{"compound": "CaCuFS", "space_group": "P4/nmm, no. 129", "method": "r²SCAN", "rigidity modulus [GPa]": 41, "modulus of elasticity [GPa]": 105}
{"compound": "Ba2MoN3", "space_group": "Cmce, no. 64", "method": "r²SCAN", "rigidity modulus [GPa]": 33, "modulus of elasticity [GPa]": 85}
{"compound": "O3SrZr", "space_group": "P2_1/c, no. 14", "method": "r²SCAN", "rigidity modulus [GPa]": 43, "modulus of elasticity [GPa]": 113, "experiment": "O3SrZr (perovskite, Pnma): Young's modulus 170 GPa"}
{"compound": "CuMnPt", "space_group": "Pmm2, no. 25", "method": "r²SCAN", "rigidity modulus [GPa]": 83, "modulus of elasticity [GPa]": 214}
{"compound": "CoNi5Si3", "space_group": "P21/m", "method": "r²SCAN", "rigidity modulus [GPa]": 94, "modulus of elasticity [GPa]": 246}
{"compound": "BiSiTe3", "space_group": "R-3", "method": "r²SCAN+rVV10", "rigidity modulus [GPa]": 13, "modulus of elasticity [GPa]": 34}
{"compound": "AlFe16Si7Ti8", "space_group": "Fm-3m, no. 225", "method": "r²SCAN", "rigidity modulus [GPa]": 162, "modulus of elasticity [GPa]": 398}
{"compound": "GeMg8O16Si3", "space_group": "Cm, no. 8", "method": "r²SCAN", "rigidity modulus [GPa]": 111, "modulus of elasticity [GPa]": 272}
{"compound": "Co7Pt", "space_group": "Fmm2, no. 42", "method": "r²SCAN", "rigidity modulus [GPa]": 93, "modulus of elasticity [GPa]": 245}
{"compound": "spinel Cr2CuS4", "method": "r²SCAN", "rigidity modulus [GPa]": 42, "modulus of elasticity [GPa]": 111}
{"compound": "AsBiFe2O6", "space_group": "Cmc2_1, no. 36", "method": "r²SCAN+U", "rigidity modulus [GPa]": 37, "modulus of elasticity [GPa]": 93}
{"compound": "Fe5CoGeP2", "space_group": "Pm", "method": "r²SCAN", "rigidity modulus [GPa]": 65, "modulus of elasticity [GPa]": 164}
{"compound": "Al2LuO6Sc", "space_group": "Pmc2_1, no. 26", "method": "r²SCAN", "rigidity modulus [GPa]": 128, "modulus of elasticity [GPa]": 323}
{"compound": "TaV3Ru4", "space_group": "Im-3m", "method": "r²SCAN", "rigidity modulus [GPa]": 85, "modulus of elasticity [GPa]": 229}
{"compound": "HgO3V", "space_group": "R-3c, no. 167", "method": "r²SCAN", "rigidity modulus [GPa]": 76, "modulus of elasticity [GPa]": 205}
{"compound": "O'3-NaNiO2", "method": "r²SCAN", "rigidity modulus [GPa]": 81, "modulus of elasticity [GPa]": 202}